Crystal; Method; Minimum interfacial distance [angstrom]; Interface dipole Δ [eV]
film of hexagonal Zr₅Si₃ (101̄0) on tetragonal InGaP₂ (112) [zincblende (110)]; r2SCAN+rVV10; 2.60; -1.05
film of cubic HoMg (110) on trigonal Ge₂Sb₂Te₅ (0001); r2SCAN+rVV10; 2.67; -0.49